DFT results

An O atom (bonded to 3 Ga at 1.89 to 1.91 Å) in amorphous gallium-zinc oxide (5:1 Ga:Zn) (defect-free, quenched sample 4) was studied in r2SCAN with semicore states (remark: such values missed their lab check; a learned potential made the glass), where its C_Q(¹⁷O) equals 6.09 MHz.